Simulation summary

Q: What does PBEsol give for ordered Na₂CdSTe₀.₅Se₀.₅ (#8)?
A: The polycrystalline shear wave velocity is 1.905 km/s and the elastic Debye temperature θ_D is 217.7 K.

Task: estimate the PBEsol result for Ca6SiGeO2 (Imm2).
Answer: polycrystalline shear wave velocity 3.080 km/s and elastic Debye temperature θ_D 375.5 K

Task: estimate the PBEsol result for AgAuTe₂ (#12).
Answer: polycrystalline shear wave velocity 1.193 km/s and elastic Debye temperature θ_D 136.0 K

Task: estimate the PBEsol result for CdMg₄Se₆Zn (#12).
Answer: polycrystalline shear wave velocity 2.753 km/s and elastic Debye temperature θ_D 334.0 K

Q: What does HSE06 give for TaW2Mo (Immm)?
A: The polycrystalline shear wave velocity is 2.803 km/s and the elastic Debye temperature θ_D is 369.0 K.

Task: estimate the PBEsol result for InLi₂Se₄Y (#10).
Answer: polycrystalline shear wave velocity 2.342 km/s and elastic Debye temperature θ_D 277.3 K

Q: What does HSE06 give for EuLaPd₂Sb₂ (#164)?
A: The polycrystalline shear wave velocity is 1.927 km/s and the elastic Debye temperature θ_D is 216.6 K.

Task: estimate the PBEsol result for Co₃V₂ (#139).
Answer: polycrystalline shear wave velocity 3.247 km/s and elastic Debye temperature θ_D 486.4 K